Simulation summary

a-InGaZnO4 at a low density of 4.75 g/cm³, O atom (of a hydroxyl; neighbours In at 2.12 Å (which has 5 O), In at 2.40 Å (5 O); H at 0.979 Å; 0.98 Å from the defect) at interstitial H (charge +1; as a hydroxyl; nearest metals In at 2.6 Å, In at 2.6 Å, In at 3.0 Å, Ga at 3.0 Å and Zn at 3.3 Å), spectrum broadened by 1 eV, photon energies calibrated using the experimental ZnO peak; r2SCAN with half a core hole (remark: not checked against measurements; a learned potential made the glass); O K-edge absorption cross section at the 1st of 2 peaks 0.80 Mb; peak absorption cross section at the oxygen K edge (2nd peak out of 2) 1.17 Mb
amorphous phase of In-Ga-Zn-O with 1:3:6 cation stoichiometry, O atom (neighbours Zn at 1.85 Å (which has 3 O), Zn at 1.90 Å (4 O), Zn at 1.94 Å (4 O); 2.81 Å from the defect) at an O vacancy (charge 0; the missing O was bonded to 1 In, 1 Ga and 1 Zn; nearest metals Ga at 1.7 Å, In at 1.8 Å, Zn at 2.5 Å, Zn at 3.3 Å and Zn at 3.5 Å), spectrum broadened by 1 eV, photon energies calibrated using the experimental ZnO peak; r2SCAN with a full core hole (remark: not checked against measurements; a learned potential made the glass); O K-edge absorption cross section at the 1st of 3 peaks 0.88 Mb; peak absorption cross section at the oxygen K edge (2nd peak out of 3) 0.47 Mb; O K-edge XANES peak cross-section (peak 3 of 3) 0.40 Mb
amorphous phase of In-Ga-Zn-O with 3:1:2 cation stoichiometry, O atom (neighbours Ga at 1.82 Å (which has 4 O), In at 2.11 Å (5 O), Zn at 2.18 Å (4 O), In at 2.22 Å (6 O); 1.58 Å from the defect) at an O vacancy (charge +2; the missing O was bonded to 1 In, 2 Ga and 1 Zn; nearest metals Zn at 2.0 Å, In at 2.1 Å, Ga at 2.2 Å, Ga at 2.3 Å and In at 3.7 Å), spectrum broadened by 1 eV, photon energies calibrated using the experimental ZnO peak; r2SCAN with half a core hole (remark: not checked against measurements; a learned potential made the glass; includes a lasting rearrangement of the glass); O K-edge absorption cross section at the 1st of 2 peaks 1.16 Mb; peak absorption cross section at the oxygen K edge (2nd peak out of 2) 0.91 Mb
amorphous In-Ga-Zn oxide (In:Ga:Zn = 5:1:3), O atom (neighbours Ga at 1.84 Å (which has 4 O), Zn at 1.94 Å (4 O), In at 2.08 Å (5 O); 3.46 Å from the defect) at an O vacancy (charge +2; the missing O was bonded to 3 In and 1 Zn; nearest metals Zn at 2.1 Å, In at 2.5 Å, In at 2.8 Å, In at 2.9 Å and Zn at 3.2 Å), 1 eV broadening, energy scale calibrated to ZnO's measured peak; r2SCAN with a full core hole (remark: not checked against measurements; a learned potential made the glass; includes a lasting rearrangement of the glass); O K-edge absorption cross section at the 1st of 2 peaks 1.17 Mb; peak absorption cross section at the oxygen K edge (2nd peak out of 2) 0.37 Mb